When a surface Zr atom (bonded to 6 O, and to O of the adsorbate; 1.0 Å below the adsorbate-free surface's top heavy atom; one of 2 alike) beside intact adsorbed hexafluoroacetylacetone (enol) on clean monoclinic ZrO2(-111) surface (coverage 0.75 per nm²) is calculated with HSE06 ΔSCF on r2SCAN+rVV10 geometries (remark: its lab check passed, but had no case like this; at best metastable, as a reacted form is lower; less sure for a transition metal in a compound), the core-level Zr 3d5/2 binding-energy shift (relative to the substrate's own line) is 0.15 eV.